Calculated properties

formula & case & functional & nearest-neighbour distance dNN of Ru (neighbour: F), charge -2 [Å] \\
\hline
sellaite (MgF2) & Ru_i defect & DD-RSH-CAM & 2.28 \\